With DFT-r2SCAN, we obtain for B3 beryllium sulfide a volume per atom of 14 Å3/atom.
With r2SCANh, we obtain for PdIn16Ge7S32 (C2/m) a volume per atom of 23 Å3/atom.